Calculated properties

Calculations on In substituting for Zn in Zr5Zn (P4/mmm) (11.1% In) with DFT-PBEsol yield a DOS within ~0.4 eV of E_F of 1.140 states/eV per atom.
Calculations on Be replacing B in Li₂AlBS₄ (I4̄) (1 of 8 replaced) with DFT-r2SCAN (remark: doubtful: the moment doesn't fit the electron count, so bands are partly filled on this k-mesh) yield a computed largest E_g near the Fermi energy of 3.463 eV and a computed energy gap between occupied and unoccupied states of 0.000 eV.